{"formula": "Hf2TiN", "sg": "Immm", "case": "(010) surface, 10.2 Å film", "xc": "r2SCAN", "E_surf [J/m^2]": 2.0}